DFT results

Calculations on a F_O center in alpha-PbO2-type tin(IV) oxide (Pbcn, #60) with DD-RSH-CAM yield a transition level above valence band (+1/0) of 4.29 eV and a transition level below conduction band (+1/0) of 0.02 eV. Calculations on the (Cd_Ga–B_Ga) defect complex in wurtzite gallium mononitride with DFT-HSE06 yield a transition level above valence band (+1/0) of 0.03 eV, a transition level below conduction band (+1/0) of 3.17 eV, a transition level above valence band (0/-1) of 0.61 eV and a transition level below conduction band (0/-1) of 2.59 eV. Calculations on the (V_Ca–Na_Ca) defect complex in fluorite calcium difluoride with DFT-HSE06 (remark: the host may rearrange around Na_Ca–v_Ca(-1)) yield a transition level above valence band (-1/-2) of 2.52 eV and a transition level below conduction band (-1/-2) of 6.93 eV. Calculations on a Mn_Rh center in ZnRh2Se4 (Fd-3m, #227) with DFT-HSE06 yield a transition level above valence band (+1/0) of 0.23 eV, a transition level below conduction band (+1/0) of 1.11 eV, a transition level above valence band (0/-1) of 0.60 eV and a transition level below conduction band (0/-1) of 0.73 eV. With DFT-HSE06, we obtain for a Te_Sb center in Ba5Sb4 (Cmce, #64) (8d site (0.2, 0, 0)) a transition level above valence band (+1/0) of 0.43 eV, a transition level below conduction band (+1/0) of 0.30 eV, a transition level above valence band (0/-1) of 0.43 eV and a transition level below conduction band (0/-1) of 0.30 eV. Calculations on an Ag_Mg center in AgMg2GaTe4 (I-42m, #121) with DFT-HSE06 yield a transition level above valence band (0/-1) of 0.39 eV and a transition level below conduction band (0/-1) of 1.79 eV. Calculations on a Co_Zn center in Zn2MoO4(TeO3) (P21, #4) (Wyckoff position 2a (0.02, 0, 0.26)) with DFT-HSE06 yield a transition level above valence band (+1/0) of 1.38 eV and a transition level below conduction band (+1/0) of 3.42 eV. Calculations on Al on Cu's site in AgCuAl2Te4 (I-42m) with r2SCAN+rVV10 with HSE06 band edges yield a transition level above valence band (+2/0) of 1.05 eV and a transition level below conduction band (+2/0) of 0.44 eV.